First-principles data

Calculations on the ZnS (110) (F-43m)/Zn2PN3 (100) (Cmc2_1) heterojunction with r2SCAN+rVV10 with HSE06 band edges yield a VBM of the film relative to the substrate of 0.385 eV and a CBM of the film relative to the substrate of -0.424 eV. With r2SCAN+rVV10, we obtain for HoRh (110) (Pm-3m) on Si3N4 (10-10) (P6_3/m) (remark: this method failed a lab check: work of separation) a separation work of 2.80 J m-2.